Computed values

cubic Ba-Ca compound Ba3Ca (space group Fm-3m, no. 225), neutral vacancy on the Ba sublattice (V_{Ba}) (next to 4 Ba and 4 Ca), 32-atom cell by DFT-HSE06 → density of states within about 0.4 eV of the Fermi energy 1.306 states/eV per atom
orthorhombic La-Pt-Sn compound La5Pt2Sn (space group Fmmm, no. 69), neutral vacancy on the La sublattice (V_{La}) (site 1 of 3), 32-atom cell by r²SCAN+SOC → density of states within about 0.4 eV of the Fermi energy 0.933 states/eV per atom
tetragonal Sc4SiTe3 (space group I4/mmm, no. 139), P replacing Te (P_{Te}) (site 1 of 2), 1 in 15 by DFT-HSE06 → density of states within about 0.4 eV of the Fermi energy 0.343 states/eV per atom
monoclinic hafnium titanium zirconium nitride Hf3TiZr8N4 (space group C2/m, no. 12) by optB88-vdW → density of states within about 0.4 eV of the Fermi energy 0.662 states/eV per atom